Computed values

A free-standing 2D crystal of ordered ZrNCl₀.₅Br₀.₅ (#160) (thickness of 3 layers) was studied in SevenNet-l3i5+D3(BJ) (machine-learned potential), where its cleavage energy equals 0.30 J/m^2.
Within LDA, Ca₂Si₃C (#155) is found to have a density of states N(E) averaged over approximately EF ± 0.4 eV of 0.303 states/eV per atom.
Within PBE, ordered Al₀.₇₅In₀.₂₅As (#215) is found to have a heat of formation of -0.41 eV atom⁻¹.
Within PBE, O-site F (F_O) (site 1 of 3) in Ta₂O₅ (#65) (on 1 of 20 sublattice sites) is found to have a lattice parameter a of 3.861 Å, a b-axis length of 13.13 Å, a cell length c of 3.911 Å, an average distance from the dopant site to its 2 nearest neighbors of 2.042 Å and a volumetric strain based on volume per atom of 0.408 %.
Within LDA, In16Se11S (Pm) is found to have a mixing enthalpy with respect to Pnnm In₄Se₃ and Pnnm In₄S₃ of 1.785 meV per atom.
Within PET-OMat-S (machine-learned potential), MoFeP (#62) is found to have a heat of formation of -0.61 eV atom⁻¹.
BiSbSeTe₂ (#12) was studied in r²SCAN+D3(BJ), where its lattice parameter a equals 20.55 Å, its b-axis length equals 4.246 Å, its cell length c equals 7.372 Å and its β angle of the conventional unit cell equals 96.80 deg.
A neutral As vacancy (V_As) (site 3 of 5) in ordered In₀.₈Al₀.₂As (#8) (30-atom supercell) was studied in PBE, where its mean outward relaxation of the nearest neighbours around the defect equals -0.315 Å and its largest displacement of a host atom equals 0.450 Å.